DFT results

[r2SCAN] HfZrO (P3m1): ρλ figure of merit for basal-plane transport = 24.54 10⁻¹⁶ Ω m², ρλ product along [001] = 12.65 10⁻¹⁶ Ω m²
[N12] YZnSi (I4₁md): average volume per atom = 19 Å3/atom
[rev-vdW-DF2] PtNiSi₂ (Pmc2₁): formation energy per atom = -0.6 eV/atom
[r2SCAN+D3(BJ)] ordered NI₀.₂₅Br₀.₇₅Cl (P-1): mean interatomic distance between iodine and its 2 nearest neighbouring atoms = 2.556 Å